{"compound": "SrMnNiGe2", "space_group": "No. 5", "method": "r2SCAN", "net magnetic moment [μB per atom]": 0.62}